Within DFT-r2SCAN, an O atom (bonded to 1 In, 1 Ga and 1 Zn; 3.21 Å from the defect) at interstitial H (charge -1; as H on metal; nearest metals In at 1.9 Å, In at 2.0 Å, Ga at 3.2 Å, Ga at 3.3 Å and Ga at 3.4 Å) in InGaZnO$_{4}$ in the amorphous phase (remark: such values missed their lab check; a learned potential made the glass; usually not the lowest form at this charge; includes a lasting rearrangement of the glass) is found to have a quadrupole coupling C_Q of ¹⁷O of 5.21 MHz and a field-gradient asymmetry η of 0.46.